Calculated properties

- free-standing (011) slab of polar orthorhombic (Pca21) HfO2 with 8 cation layers, polar axis along c, 3 O replaced by NH on each surface per 37 Å² cell: LDA on r2SCAN+rVV10 geometries (remark: not checked against measurements; includes the effect of the field from its faces' net charge) excess energy per surface area (mean of both faces, relative to the crystal and free NH3 and H2O at 0 K) 3.145 J/m², energy relative to the bulk monoclinic (P21/c) phase and free NH3 and H2O at 0 K 959.7 meV per cation